First-principles data

Compound; Space group; Theory; Atomic volume [A^3/atom]
Hf1 O5 Si1 Sr1; C2/c, monoclinic; DFT (r2SCAN); 13.3
O48 Ti21 W2; P222, orthorhombic; r²SCAN+U; 11.7
Ba4 Ir2 K1 Na1 O12; P-1, triclinic; DFT (r2SCAN); 15.2
Sc4Pb3; I-43d; DFT (r2SCAN); 24.8
Ni12 P7 Y2; P-6, hexagonal; r²SCAN+rVV10; 12.1
Tl2ThTe3; Pnma; r²SCAN+rVV10; 37.6
Mg13 Ni4 O18 V1; C2, monoclinic; r²SCAN+U; 9.3
Bi1 Rh1 Te1; P3m1, trigonal; r²SCAN+D4; 24.5